{"compound": "intermediate minimum along the reaction coordinate for In–N scission by HCl in the water-solvated InN model cluster InCl2(H2O)-NH2", "system": "3 further explicit waters, etchant at 1 mol/L, its parts already together, a path on which the metal first binds the new group; at this point: with the bond whole and a new group other than water on the metal", "method": "B3LYP-D4/C-PCM", "internuclear distance of the scissile In–N bond to the leaving group [Å]": 2.268}
{"compound": "gas-phase dissociative electron attachment e⁻ + Ru(acac)(CO)2 → Ru(acac)(CO)⁻ + CO", "system": "acac: acetylacetonato", "method": "B2GP-PLYP-D3(BJ)//ωB97X-D3(BJ)", "remark": "not checked against measurements; a ground state's spin is unsure", "0 K thermochemical threshold energy [eV]": 1.09}
{"compound": "a-In-Ga-O (cation ratio In:Ga = 1:1)", "system": "O atom (bonded to 2 In and 1 Ga at 1.84 to 2.12 Å), no defects, quench #3", "method": "r2SCAN with semicore states", "remark": "such values missed their lab check; a learned potential made the glass", "¹⁷O quadrupole coupling constant (C_Q) [MHz]": 3.75}
{"compound": "gaseous AlH2(OSiH3)⁺", "system": "doublet, cation of: dihydrido(siloxo)aluminium", "method": "ωB97X-D3(BJ)", "maximum spin population from Hirshfeld analysis on one lone hydrogen atom attached to the central aluminum atom": 0.40, "Hirshfeld spin population on the siloxo ligand": 0.41}
{"compound": "gaseous AsH2(NEt2)", "system": "name: (diethylamino)arsine", "method": "ωB97M-V//ωB97X-D3(BJ)", "N 2p character of the vertically ionized orbital [%]": 68, "H 1s character of the vertically ionized orbital [%]": 16, "C 2p character of the vertically ionized orbital [%]": 9, "r_rms (ionized orbital, vertical ionization) [Å]": 1.6}
{"compound": "anion dissociation (AsFBr⁻ → AsF⁻ + Br, gas phase)", "method": "ωB97M-V//ωB97X-D3(BJ)", "remark": "not checked against measurements; a ground state's spin is unsure", "E_diss at 0 K [eV]": 3.21}
{"compound": "a-Si2N2O surface with 1.7 NH2 nm⁻², 3.4 OH nm⁻² and 3.4 NH nm⁻²", "system": "(dimethylamino)trimethylsilane adsorbed, in-plane cell area 1.18 nm²", "method": "r2SCAN+rVV10", "remark": "one patch of a glass that a learned potential made; the slab has a lower form", "adsorption-induced change in cell dipole moment, positive with the positive end outward [e Å]": 0.33, "ΔE_ZPE of adsorption [eV]": 0.05, "entropy of adsorption in the harmonic approximation at 250 °C and 1 bar [J/(mol K)]": -191}
{"compound": "diamond cubic silicon", "space_group": "Fd-3m, No. 227", "system": "N interstitial defect (N_i), total magnetization (μB): 1 for q = 0, 0 for q = -1, metastable minimum for q = -1", "method": "hybrid DFT (HSE06)", "remark": "such barriers missed their lab check, and real ones can be far lower", "classical barrier to electron trapping by the defect in charge state 0, from configuration-coordinate curves [eV]": 0.01, "activation barrier for capture of an electron at charge 0, Marcus model [eV]": 0.01, "E_b (Marcus), hole capture, q = -1 [eV]": 0.92}
{"compound": "amorphous Si3N4 with 4.3 NH2 and 4.3 NH per nm²", "system": "trichloro(cyclopentadienyl)hafnium adsorbed on a full inhibitor layer of acetylacetone (enol) (bound by Hacac + NH2* → C5H7O2* + NH3; 3.4 per nm²), less one molecule per cell,, 1.16 nm² cell", "method": "transition-state theory on r2SCAN+rVV10", "remark": "not checked against measurements; one patch of a glass that a learned potential made; the slab has a lower form; with estimated vibrations", "activation energy for molecular desorption from the Arrhenius equation at 250 °C [eV]": 1.02, "log10(A_des / s⁻¹) for molecular desorption at 250 °C": 20.7, "decadic logarithm of the molecular desorption rate constant in s⁻¹ at 150 °C": 8.6, "decadic logarithm of the molecular desorption rate constant in s⁻¹ at 250 °C": 10.9, "decadic logarithm of the molecular desorption rate constant in s⁻¹ at 350 °C": 12.5}
{"compound": "hydroxylated m-HfO2(-111) with terminal and bridging OH coverages of 2.3 and 2.3 nm⁻²", "system": "Cl atom (in Cl3Ti; bonded to Ti) of the adsorbed product of the step O-H* + TiCl4 → O-TiCl3* + HCl, areal coverage of 0.76 per square nanometer", "method": "HSE06 ΔSCF on r2SCAN+rVV10 geometries", "remark": "not checked against measurements; the product may have lower forms", "Cl 2p3/2 XPS chemical shift referenced to the Cl atom bonded to Ti in the free TiCl4 molecule [eV]": -2.81}
{"compound": "wurtzite AlN with Y on 8.33% of the cation sites", "system": "stress-free, one quasi-random Al44Y4N48 cell, single domain", "method": "DFT (PBEsol)", "remark": "not checked against measurements", "e33 piezoelectric coefficient [C m⁻²]": 1.80, "e31 piezoelectric coefficient [C m⁻²]": -0.70, "e15 piezoelectric coefficient [C m⁻²]": -0.36, "thin-film piezoelectric stress constant e31,f (clamped) [C m⁻²]": -1.39}
{"compound": "gas-phase ion-pair formation e⁻ + SbH2(OEt) → SbH(OEt)⁺ + H⁻ + e⁻", "method": "CCSD(T)//ωB97X-D3(BJ)", "remark": "not checked against measurements", "0 K thermochemical threshold energy [eV]": 9.58}
{"compound": "SiH3N(C(CH3)(NCH3))(CH3) adsorbed on Si-terminated NiSi2(111)", "method": "optB88-vdW//rev-vdW-DF2", "remark": "the same calculation in rev-vdW-DF2 missed its lab check on binding energies", "adsorption Gibbs free energy ΔG_ads(T, p) at T = 200 °C and p = 10 Pa, harmonic approximation [eV]": 0.32, "adsorption Gibbs free energy ΔG_ads(T, p) at T = 300 °C and p = 10 Pa, harmonic approximation [eV]": 0.62, "adsorption Gibbs free energy ΔG_ads(T, p) at T = 400 °C and p = 10 Pa, harmonic approximation [eV]": 0.92}
{"compound": "an isolated pair of neutral Sr and Sn atoms", "system": "lowest electronic state found, relative to the separate atoms", "method": "scalar-relativistic CCSD(T)", "remark": "not checked against measurements", "interaction energy at a separation of 1.5 Å [eV]": 35.95, "interaction energy at a separation of 1.6 Å [eV]": 25.23, "interaction energy at a separation of 1.8 Å [eV]": 12.60, "interaction energy at a separation of 2 Å [eV]": 6.420, "interaction energy at a separation of 2.2 Å [eV]": 3.333, "interaction energy at a separation of 2.4 Å [eV]": 1.307}
{"compound": "aqueous conversion of [Ce(C3H3O4)(OH)(H2O)6]²⁺ (square antiprismatic, singlet, ligand bound by 1 carboxyl O, protonated at carboxyl O) to [Ce(C3H2O4)(H2O)7]²⁺ (tricapped trigonal prismatic, singlet, ligand bound by 2 carboxyl O)", "system": "balanced by liquid water; ligand, in any protonation state: malonate", "method": "LC-ωPBE-D3(BJ)/SMD//B3LYP-D4 with no outer waters", "remark": "not checked against measurements", "change in standard Gibbs free energy at 25 °C [kJ mol⁻¹]": 23.7}
{"compound": "amorphous In-Ga-Zn-O (In:Ga:Zn = 2:1:1)", "system": "O atom (bonded to 2 In and 1 Zn; 2.59 Å from the defect) at an O vacancy holding one H (charge +1; as H on metal; the missing O was bonded to 3 In and 1 Zn; nearest metals Zn at 1.9 Å, In at 2.2 Å, In at 2.4 Å, In at 2.6 Å and In at 3.5 Å)", "method": "DFT (r2SCAN)", "remark": "not checked against measurements; a learned potential made the glass; without the cell's charged background, about 0.2 eV higher per unit of positive charge; with the core hole its sign may differ", "O 1s XPS binding energy shift (initial-state approximation) referenced to the mean of all O sites in the defect-free film [eV]": -0.03, "O 1s BE shift (initial state only, same atom, defective minus pristine) [eV]": -0.01}
{"compound": "reaction Mo(N(CH3)2)4* → Mo(CH3NCH2)(N(CH3)2)3* + H* on Mo(110) precovered with 3.4 C2H5 per nm²", "system": "slab cell with a surface area of 1.75 nm²", "method": "rev-vdW-DF2", "transition-state C–H bond length for the bond being broken [Å]": 1.49, "transition-state imaginary-mode wavenumber with immobile slab atoms, sign dropped [cm⁻¹]": 1039, "Bader charge on the adsorbate in the transition state (net) [e]": -1.00, "ΔZPE‡ (forward) [eV]": -0.15}
{"compound": "an O vacancy holding one H in amorphous In-Ga-Zn oxide (In:Ga:Zn = 3:1:1)", "system": "Fermi level at the conduction band minimum, against ½O2 and ½H2", "method": "DD-PBE0", "remark": "a learned potential made the glass; not checked against measurements", "SD of E_form over sites (charge state +1) [eV]": 0.44}
{"compound": "Si0.5Ge0.5(100)-(2×1) slab whose dimer atoms each carry one H", "system": "reaction Si-H* + TiCl4 → Si-TiCl3* + HCl (ligand exchange on a hydrogen-ended surface), in-plane supercell area 1.22 nm²", "method": "r2SCAN+rVV10", "remark": "one random arrangement of the alloy", "transition-state interatomic distance of the H–Cl bond made in the reaction [Å]": 1.39, "transition-state interatomic distance of the Ti–Si bond made in the reaction [Å]": 2.66, "d(Si–H) at the TS (bond cleaved) [Å]": 2.07, "d(Ti–Cl) at the TS (bond cleaved) [Å]": 2.67, "minimum possible magnitude of the imaginary frequency at the saddle point [cm⁻¹]": 221}
{"compound": "gas-phase dissociative electron attachment e⁻ + 1-C6H12 → CH2CHCH2CH2 + C2H5⁻", "system": "parent molecule: 1-hexene", "method": "PBE0-D3(BJ)//ωB97X-D3(BJ)", "remark": "not checked against measurements", "0 K thermochemical threshold energy [eV]": 3.97}
{"compound": "elementary step SiH3CH3* + * → SiH2CH3* + H* on Cu(111)", "method": "RPBE//rev-vdW-DF2", "remark": "not checked against measurements", "reaction energy at infinite separation of the adsorbed species [eV]": -0.39}
{"compound": "gaseous TiCl4(SMe2)", "system": "name: tetrachloro(dimethyl sulfide)titanium", "method": "binary-encounter-Bethe (BEB) theory on Hartree-Fock orbitals with an ωB97M-V threshold", "remark": "not checked against measurements; Hartree-Fock's electronic state may differ from DFT's", "total ionisation cross section σ_ion for 70 eV electrons [Å²]": 23.7, "total ionisation cross section σ_ion for 100 eV electrons [Å²]": 23.0, "total ionisation cross section σ_ion for 200 eV electrons [Å²]": 18.0, "total ionisation cross section σ_ion for 500 eV electrons [Å²]": 10.4, "total ionisation cross section σ_ion for 1000 eV electrons [Å²]": 6.30}
{"compound": "carbon", "space_group": "Fd-3m, No. 227", "system": "La on a lattice site (LaC)", "method": "DD-RSH-CAM", "remark": "not converged with the cell's size; less sure for a partly filled d or f shell; a charge may not be stable; this method missed its lab check", "(2+/+) double donor level above the valence band [eV]": 0.26, "(2+/+) double donor level below the conduction band [eV]": 5.30}
{"compound": "ThCr2Si2-type BaRu2As2", "space_group": "I4/mmm", "system": "r2SCAN structure", "method": "LAK", "ρλ along the a axis at constant λ [×10⁻¹⁶ Ω m²]": 22.4, "c-axis ρ₀λ figure of merit in the constant-mean-free-path approximation [×10⁻¹⁶ Ω m²]": 42.7, "resistivity-mean free path product ρλ in the constant-λ approximation (from the orientationally averaged conductivity) [×10⁻¹⁶ Ω m²]": 26.6}